Nb<sub>2</sub>Ta<sub>2</sub>BC [P-3m1], (10-10) facet, 5.4 Å film by DFT-LDA -> workfunction 4.1 eV
Tl<sub>2</sub>Au [I4/mcm], (101) facet, 6.7 Å film by r2SCAN meta-GGA -> workfunction 3.7 eV
GeSb2Se4 [R3m], sheet, 1 layer by DFT-LDA (remark: doubtful) -> workfunction 5.8 eV
TaVC2 [P4/mmm], (110) surface, 8.6 Å film by revPBE+SOC -> workfunction 3.6 eV
TiGeSi [Fdd2], (100) facet, 6.2 Å film by DFT-LDA -> workfunction 4.1 eV
pyrite-type MgTe2 [Pa-3], (111) surface, 4.1 Å film by revPBE+D3(BJ) -> workfunction 4.6 eV
Ni3Fe [I4/mmm], (100) surface, 5.2 Å film by DFT (PBEsol) -> workfunction 4.8 eV
SnVS<sub>4</sub> [P2/m], two-dimensional crystal, 2 layers by vdW-DF-cx -> workfunction 5.9 eV
Ti2Cl3Br3, Ru substituting for Ti in a sheet, 1 in 8 by DFT (PBE) (remark: doubtful) -> workfunction 5.2 eV
Pt<sub>3</sub>Cs<sub>2</sub>S<sub>2</sub>Se<sub>2</sub> [Fmm2], (110) facet, 11.2 Å film by DFT (PBE) -> workfunction 3.9 eV
MoVGe<sub>4</sub> [P2<sub>1</sub>/m], (010) facet, 5.2 Å film by r2SCAN meta-GGA -> workfunction 4.6 eV
Ag<sub>2</sub>Mo<sub>3</sub> [C2/m], (100) facet, 20.4 Å film by DFT (PBEsol) -> workfunction 4.1 eV
NiS, (001)-oriented film, about 14 Å thick, with Te for the outermost S by DFT (PBE) -> workfunction 4.0 eV
EuGe2-type CaSi<sub>2</sub> [P-3m1], (11-20) facet, 3.9 Å film by DFT-LDA -> workfunction 4.3 eV
IrCo2 [Immm], (100) surface, 5.1 Å film by revPBE (remark: doubtful) -> workfunction 4.6 eV
FeB-type TiSi [Pnma], (100) facet, 9.6 Å film by DFT-LDA -> workfunction 3.2 eV
rutile VO<sub>2</sub>, (100) facet, 6.9 Å film by vdW-DF-cx -> workfunction 5.7 eV; vs measured: VO2 (P21/c): work function = 4.81 eV
WVSi<sub>4</sub> [C2/m], (110) facet, 8.8 Å film by r2SCAN meta-GGA -> workfunction 5.0 eV
CoO, (001)-oriented film, about 12 Å thick by DFT-LDA (remark: not the ground state) -> workfunction 4.9 eV
Ir2Ni, (0001) film, about 13 Å thick ({111} on the underlying cubic axes) by r2SCAN meta-GGA (remark: doubtful) -> workfunction 5.5 eV
Ni3Sn-type CdMg<sub>3</sub>, (0001) facet, 12.7 Å film by DFT (PBE) -> workfunction 3.8 eV
Ti5VC6 [C2/m], (010) surface, 4.5 Å film by r2SCAN meta-GGA -> workfunction 3.8 eV
FeCoBaAs<sub>2</sub> [I-4m2], (100) facet, 7.7 Å film by BLYP (remark: doubtful) -> workfunction 2.7 eV
rock-salt AlAs, (001) facet, 5.2 Å film by DFT (PBEsol) -> workfunction 5.1 eV
TaNb [Cmmm], (010) surface, 11.6 Å film by DFT (PBEsol) -> workfunction 4.7 eV
NiPdCoFe<sub>3</sub> [Amm2], (010) facet, 5.5 Å film by DFT (PBEsol) -> workfunction 4.8 eV
CdO [Fm-3m], (001) facet, 11.7 Å film by DFT-LDA -> workfunction 5.1 eV
WNbS<sub>4</sub> [Cm], two-dimensional crystal, 2 layers by DFT-LDA -> workfunction 6.2 eV
MoHfN<sub>2</sub> [P-6m2], (11-20) facet, 5.4 Å film by DFT (PBE) -> workfunction 3.4 eV
Sc2CN [P4/mmm], (110) surface, 4.6 Å film by DFT (PBEsol) -> workfunction 4.2 eV
rock-salt InAs [Fm-3m], (001) surface, 14.1 Å film by PW91 -> workfunction 4.6 eV; vs measured: InAs (F-43m): work function = 5.07 eV
InAgTe<sub>2</sub> [R-3m], (11-20) facet, 8.4 Å film by optB88-vdW (remark: doubtful) -> workfunction 4.9 eV